Calculated properties

Calculations on a (010)-oriented surface of Mg₂O₃Zn (Ama2, no. 40) (t_film = 11.9 Å) with HSE06 yield a surface energy of 0.85 J/m2.

Calculations on a (010)-oriented surface of CaRb₂Se₄Zn₂ (C2/m, no. 12) (t_film = 6.2 Å) with SevenNet-l3i5 (machine-learned potential) yield a surface energy of 0.42 J/m2.

With r2SCAN, we obtain for a (10-10)-oriented surface of Cu₃Zr (P6₃/mmc, no. 194) (t_film = 9.7 Å) a surface energy of 1.53 J/m2.

Calculations on the (110) surface of Nb8Ni (I4/mmm) (20.3 Å film) with HSEsol (remark: doubtful: it includes the strain energy of another functional's geometry) yield a surface energy of 2.76 J/m2.

With r2SCAN, we obtain for a (101)-oriented surface of Cr₄V₅Zn (P4/mmm, no. 123) (t_film = 8.6 Å) a surface energy of 3.11 J/m2.

With LDA, we obtain for a (001)-oriented surface of Ir₂V (I4₁/amd, no. 141) (t_film = 11.5 Å) (remark: doubtful: it includes the strain energy of another functional's geometry) a surface energy of 3.74 J/m2.

Calculations on a (100)-oriented surface of CCl₂Eu₂N₂ (C2/m, no. 12) (t_film = 9.4 Å) with HSE06 (remark: doubtful: it includes the strain energy of another functional's geometry) yield a surface energy of 0.72 J/m2.

With r2SCAN, we obtain for a (100)-oriented surface of CoGeSiTi (Pmn2₁, no. 31) (t_film = 7.6 Å) a surface energy of 1.49 J/m2.

Calculations on the (11-20) surface of BeZn2Te3 (P3m1) (8.4 Å film) with MACE-MPA-0 (machine-learned potential) yield a surface energy of 0.19 J/m2.

Calculations on a (100)-oriented surface of AuCl₆CuRb₂ (I4/mmm, no. 139) (t_film = 7.0 Å) with PET-OMat-S (machine-learned potential) yield a surface energy of 0.09 J/m2.

Calculations on the (11-20) surface of WMoGe2 (P-6m2) (11.1 Å film) with LDA (remark: doubtful: it includes the strain energy of another functional's geometry) yield a surface energy of 2.44 J/m2.

With r2SCAN, we obtain for a (100)-oriented surface of MoW₆ (I4/mmm, no. 139) (t_film = 6.3 Å) (remark: doubtful: the cells may differ in a second way, such as a distortion that only some of them made, so their differences needn't come from the stated change) a surface energy of 4.19 J/m2.

With SevenNet-0 (machine-learned potential), we obtain for a (010)-oriented surface of Al₅CuPtSr (Imm2, no. 44) (t_film = 14.6 Å) a surface energy of 0.88 J/m2.

Calculations on a (100)-oriented surface of CdMg₂Se₂Te (Cmc2₁, no. 36) (t_film = 6.5 Å) with HSE06 yield a surface energy of 0.43 J/m2.

With r2SCAN, we obtain for a (100)-oriented surface of CsF₅Pb₂ (I4/mmm, no. 139) (t_film = 11.8 Å) (remark: doubtful: the cell's symmetry or starting geometry may have kept it from a lower structure) a surface energy of 0.28 J/m2.

Calculations on a (100)-oriented surface of Br₂Cl₄Cs₂Zr (C2/m, no. 12) (t_film = 12.8 Å) with MACE-MPA-0 (machine-learned potential) yield a surface energy of 0.09 J/m2.

With WC, we obtain for a (110)-oriented surface of Br₄Cs₂F₂Ta (C2/m, no. 12) (t_film = 18.3 Å) (remark: doubtful: it includes the strain energy of another functional's geometry) a surface energy of 0.08 J/m2.

With HSE06, we obtain for the (10-11) surface of MgBe2N2 (P-3m1) (11.4 Å film) a surface energy of 1.17 J/m2.

Calculations on the (111) surface of YbAl3 (Pm-3m) (9.7 Å film) with PBEsol yield a surface energy of 1.43 J/m2.

Calculations on a (0001)-oriented surface of Al₂Ni₂Zn (P-3m1, no. 164) (t_film = 4.9 Å) with HSE06 (remark: doubtful: it includes the strain energy of another functional's geometry) yield a surface energy of 1.72 J/m2.

With r2SCAN, we obtain for a (0001)-oriented surface of Zn₃Zr (P6₃/mmc, no. 194) (t_film = 10.8 Å) a surface energy of 1.57 J/m2.

With HSE06, we obtain for a (010)-oriented surface of CdO₂Zn (Cmc2₁, no. 36) (t_film = 6.3 Å) a surface energy of 1.04 J/m2.

With HSE06, we obtain for a (010)-oriented surface of Al₃Au₂Hf₂RhZr (Amm2, no. 38) (t_film = 11.6 Å) (remark: doubtful: it includes the strain energy of another functional's geometry) a surface energy of 2.03 J/m2.

Calculations on the (010) surface of V2CuGa (P21/m) (9.4 Å film) with LDA (remark: doubtful: it includes the strain energy of another functional's geometry) yield a surface energy of 2.26 J/m2.